First-principles data

formula & space group & functional & ρ_calc [g/cm³] & energy above the lowest-energy combination of other phases [meV atom⁻¹] & cohesive energy (E_coh) [eV/atom] \\
\hline
Na2La2Ti3O10 & I4/mmm & r2SCAN & 4.94 & 6 & 6.38 \\
AlTaN2 & P6_3/mmc, hexagonal & r2SCAN & 10.40 & 114 & 6.66 \\